DFT results

At the PET-OMAD-S+D3(BJ) (machine-learned potential) level, MgGeP2 (I-42d) shows a cell volume per atom of 21.3 Å³/atom.
According to DFT-r2SCAN, TiW2 (I4/mmm) (remark: without LO-TO splitting) has a highest optical phonon frequency at Γ of 265 cm^-1.